formula & space group & case & method & quadrupolar coupling constant C_Q of ¹¹⁵In [MHz] & nuclear quadrupole coupling asymmetry η & local spin population from Voronoi analysis [electrons] & net s-electron spin within the atom's projector augmented-wave sphere [electrons] \\
\hline
bixbyite In2O3 & Ia-3 & Ir on In's site, charge +2, spin 1, on the In site with 6 O at a mean 2.18 Å, about Ci symmetry, nucleus: In with 6 O at 2.12 to 2.28 Å, 3.37 Å from the atom with the most spin, mean of 2 alike & DFT-HSE06 & 161 & 0.56 & -0.001 & -0.001 \\